Calculated properties

compound	space group	method	calculated density [g/cc]	energy relative to competing phases [meV per atom]	atomisation energy per atom [eV/atom]
SrLu2O4	Pnma	r2SCAN+rVV10	8.65	-36	6.92
Hf₂N₂Po	Immm	r2SCAN+rVV10	10.07	74	6.62